DFT results

Crystal, Space group, System, Functional, Remark, Result, experimental value
YNb2Ge2, I4/mmm, in the YV2Ge2 lattice, DFT (LDA), -, DOS near E_F (about ±0.2 eV) 0.299 states/eV per atom, -
ordered YSc0.5In0.5N2, Pmmm, -, DFT-PBEsol, without LO-TO splitting, highest optical phonon frequency at Γ 590 cm^-1, -
ScSeF, C2/m, "biaxial ε_∥ = +0.75%, (001) plane", r²SCAN+D3(BJ), -, strain energy per atom 0.803 meV/atom; mean in-plane stress σ_∥ (positive = tensile) 0.968 GPa, -
Zr4AgIn, P2/m, -, MN15-L, -, calculated band-gap energy 0.0 eV, -
MgSnO3, C2/m, -, evGW@r²SCAN, -, calculated band-gap energy 5.0 eV, "MgSnO3 (phase not stated): optical gap 3.38 eV (film, direct allowed, spray-deposited from 1:1 Mg:Sn solution, annealed at 500 C, Tauc plot)"
BaSb2O4, R-3m, -, HSE06+D3, -, density 5.377 g/cm3; average distance from each atom to its closest neighbor 2.109 Å; cell parameter a 3.893 Å; unit-cell parameter c 31.41 Å; mean first-shell distance at the Sb site 1.909 Å, -
KZrNO5, C2/c, -, DFT-PBEsol, -, mean atomic volume 12 Å3/atom, -
Ca6ZrSe2S6, Fm-3m, -, DFT-PBEsol, -, second-order elastic constant C44 27.67 GPa; Voigt-Reuss-Hill Poisson ratio ν_VRH 0.229; v_L (polycrystal) 5.597 km/s; polycrystalline transverse sound velocity 3.319 km/s; θ_D from the mean sound velocity 378.1 K, -
TiAuZnSn, Pmmm, -, r²SCAN+SOC, -, mean atomic volume 17 Å3/atom, -
ordered LiTlS0.5Te1.5, C2, "biaxial ε_∥ = +0.5%, (001) plane", hybrid DFT (HSE06), -, distance from Tl to its farthest first-shell neighbor 2.854 Å; ε_⊥ (normal to the (001) plane) -0.497 %, -
ordered SnS0.25Te0.75, R-3m, "ε = +2% along [11-20], all other strain components zero", PET-OMAD-S (machine-learned potential), -, lowest zone-centre optic mode frequency (negative when imaginary) -37.42 cm^-1, -
Ti2GeN, P63/mmc, -, DFT (r2SCAN), -, E_f -1.3 eV per atom, -